Calculated properties

With rMS-RPBEl, we obtain for GaAl4BP6 (space group Cm) an atomic volume of 19.2 Å3/atom.

Calculations on La2 Ru1 Sr1 Y1 (space group P4/mmm, #123) with DFT-r2SCAN yield an atomic volume of 35.9 Å3/atom.